compound & symmetry & method & result \\
\hline
intermetallic Ho$_{5}$Ir$_{3}$ & No. 193 & r²SCAN & ω$_{p}$ 2.25 eV; rms Fermi velocity ⟨v_F²⟩^(1/2) 2.93 ×10⁵ m/s; ρ$_{0}$ × λ 31.2 ×10⁻¹⁶ Ω m²; lowest free-carrier plasma energy 2.17 eV; largest intraband plasma frequency 2.41 eV; ρλ along the most favorable axis 26.4 ×10⁻¹⁶ Ω m² \\
Y4RhSeS2 & P2/m & r²SCAN & ω$_{p}$ 2.86 eV; rms Fermi velocity ⟨v_F²⟩^(1/2) 3.41 ×10⁵ m/s; ρ$_{0}$ × λ 22.1 ×10⁻¹⁶ Ω m²; lowest free-carrier plasma energy 2.45 eV; largest intraband plasma frequency 3.16 eV; ρλ along the most favorable axis 18.3 ×10⁻¹⁶ Ω m² \\
Mg4RuPtSi2 (magnesium ruthenium platinum silicide) & P-6m2 & r²SCAN & ω$_{p}$ 4.92 eV; rms Fermi velocity ⟨v_F²⟩^(1/2) 9.33 ×10⁵ m/s; ρ$_{0}$ × λ 19.9 ×10⁻¹⁶ Ω m²; lowest free-carrier plasma energy 0.51 eV; largest intraband plasma frequency 6.02 eV; ρλ along the most favorable axis 13.3 ×10⁻¹⁶ Ω m² \\
Ba3Pt4Bi4 & P-1 & r2SCAN+rVV10 & ω$_{p}$ 2.85 eV; rms Fermi velocity ⟨v_F²⟩^(1/2) 4.19 ×10⁵ m/s; ρ$_{0}$ × λ 26.6 ×10⁻¹⁶ Ω m²; lowest free-carrier plasma energy 2.57 eV; largest intraband plasma frequency 3.14 eV; ρλ along the most favorable axis 22.8 ×10⁻¹⁶ Ω m² \\
intermetallic NdCuIn & No. 189 & r²SCAN & ω$_{p}$ 3.08 eV; rms Fermi velocity ⟨v_F²⟩^(1/2) 3.79 ×10⁵ m/s; ρ$_{0}$ × λ 20.7 ×10⁻¹⁶ Ω m²; lowest free-carrier plasma energy 2.40 eV; largest intraband plasma frequency 4.12 eV; ρλ along the most favorable axis 11.8 ×10⁻¹⁶ Ω m² \\
RbCuAm2S4 (rubidium copper americium sulfide) & Cmcm & r²SCAN & ω$_{p}$ 1.34 eV; rms Fermi velocity ⟨v_F²⟩^(1/2) 1.69 ×10⁵ m/s; ρ$_{0}$ × λ 50.4 ×10⁻¹⁶ Ω m²; lowest free-carrier plasma energy 0.88 eV; largest intraband plasma frequency 1.71 eV; ρλ along the most favorable axis 33.9 ×10⁻¹⁶ Ω m² \\
magnesium scandium sulfide (MgSc$_{5}$S$_{6}$) & No. 12 & r²SCAN & ω$_{p}$ 3.70 eV; rms Fermi velocity ⟨v_F²⟩^(1/2) 4.97 ×10⁵ m/s; ρ$_{0}$ × λ 19.2 ×10⁻¹⁶ Ω m²; lowest free-carrier plasma energy 2.92 eV; largest intraband plasma frequency 4.40 eV; ρλ along the most favorable axis 14.2 ×10⁻¹⁶ Ω m² \\
intermetallic Ca$_{3}$Au$_{5}$ & No. 189 & r²SCAN & ω$_{p}$ 4.88 eV; rms Fermi velocity ⟨v_F²⟩^(1/2) 8.28 ×10⁵ m/s; ρ$_{0}$ × λ 17.9 ×10⁻¹⁶ Ω m²; lowest free-carrier plasma energy 4.64 eV; largest intraband plasma frequency 5.00 eV; ρλ along the most favorable axis 16.7 ×10⁻¹⁶ Ω m² \\
hafnium indium boride (Hf$_{3}$InB) & No. 221 & r²SCAN & ω$_{p}$ 3.67 eV; rms Fermi velocity ⟨v_F²⟩^(1/2) 4.66 ×10⁵ m/s; ρ$_{0}$ × λ 17.1 ×10⁻¹⁶ Ω m² \\
palladium boride (Pd$_{5}$B) & No. 14 & r²SCAN & ω$_{p}$ 4.82 eV; rms Fermi velocity ⟨v_F²⟩^(1/2) 6.49 ×10⁵ m/s; ρ$_{0}$ × λ 14.4 ×10⁻¹⁶ Ω m²; lowest free-carrier plasma energy 4.59 eV; largest intraband plasma frequency 5.03 eV; ρλ along the most favorable axis 13.4 ×10⁻¹⁶ Ω m² \\
intermetallic PrCu4Al8 & I4/mmm & r²SCAN & ω$_{p}$ 4.43 eV; rms Fermi velocity ⟨v_F²⟩^(1/2) 6.99 ×10⁵ m/s; ρ$_{0}$ × λ 18.4 ×10⁻¹⁶ Ω m²; lowest free-carrier plasma energy 4.36 eV; largest intraband plasma frequency 4.56 eV; ρλ along the most favorable axis 17.0 ×10⁻¹⁶ Ω m² \\
barium ruthenium germanide (BaRu$_{2}$Ge$_{2}$) & No. 139 & r²SCAN & ω$_{p}$ 2.85 eV; rms Fermi velocity ⟨v_F²⟩^(1/2) 4.30 ×10⁵ m/s; ρ$_{0}$ × λ 27.5 ×10⁻¹⁶ Ω m²; lowest free-carrier plasma energy 2.52 eV; largest intraband plasma frequency 3.00 eV; ρλ along the most favorable axis 25.5 ×10⁻¹⁶ Ω m² \\